Compound & Space group & System & Method & Remark & ZPL (h⁺ capture at q = +1) [eV] & Lattice relaxation energy for hole capture by the +1 charge state [eV] & Mean phonon energy ħω for hole capture at q = +1 [meV] & Lower bound on the electron–phonon coupling strength (Huang–Rhys S) for hole capture at defect charge +1 & Classical energy barrier for hole capture by multiphonon emission at charge +1 [eV] & Emission peak energy for radiative hole capture in charge state +1 [eV] \\
\hline
rhombohedral Y$_{3}$ScO$_{6}$ & R$\bar{3}$ & oxygen vacancy, 18f site at (0.03, 0.21, 0.4) & DD-RSH-CAM & further charges may be stable & 4.15 & 1.05 & 53 & 19.8 & 2.27 & 3.09 \\